Computed values

Calculations on the reaction PH2* + H* → PH* + H2(g) (elimination from an adsorbed fragment; the group's H leaves with the other site's H, and its P atom bonds to that site) at the two atoms of one dimer (Si-PH2 and Si-H) on Si(001)-(2×1) with all other surface sites capped by H (2.36 nm² cell) with r2SCAN+rVV10 yield a P–Si distance for the bond formed in the reaction, in the product of 2.29 angstrom.